Computed values

Mg2NiZnGeSi [Pmm2, #25], (010) surface, treated as non-magnetic by DFT-r2SCAN → electron work function 3.82 eV
Mg6GeSb [P4/nmm, #129], (203) surface by DFT-r2SCAN → electron work function 3.18 eV